[PBEsol on HSE06 geometries] MgO (space group Fm-3m), Li on Mg's site next to N on O's site, charge -1, spin 1/2, about C4v symmetry, nucleus: Mg with 5 O at 2.08 to 2.15 Å and 1 N at 2.10 Å, 2.1 Å from the atom with the most spin, mean of 4 alike: magnesium-25 quadrupole coupling constant eQV_zz/h = -5.83 MHz, atomic spin population (Voronoi partitioning) = -0.002 electrons